Calculated properties

compound & case & functional & result \\
\hline
homogeneous gas-phase silylation step CuI + SiH$_2$Cl$_2$ → Cu(SiHCl$_2$) + HI & - & ωB97X-D3(BJ) & length of the newly formed Cu–Si bond in the first product 2.24 angstrom; Mayer bond order of the first product's new copper–silicon bond 1.05; Cu Hirshfeld charge (first product) 0.28 e; newly formed H–I bond distance in product 2 1.61 angstrom; Mayer bond order between the newly bonded H and I atoms in the second product 0.99 \\
the gas-phase silylation Cu(P(CH3)3)(acac) + Si2H6 → Cu(P(CH3)3)(SiH3) + SiH3OC(CH3)(CHC(CH3)(O)) & acac: acetylacetonate & ωB97X-D3(BJ) & length of the newly formed Cu–Si bond in the first product 2.30 angstrom; Mayer bond order of the first product's new copper–silicon bond 0.96; Cu Hirshfeld charge (first product) 0.14 e \\